DFT results

According to DD-r2SCAN, interstitial copper in baddeleyite-type HfO2 (spin state with total moment 1 μB for defect charge +2 and 0 μB for defect charge +1) (remark: such values missed their lab check) has a classical (Franck-Condon) emission energy for radiative electron capture at charge +2 of 2.04 eV and a Franck-Condon photoionization energy for electron release from charge +1 of 5.52 eV.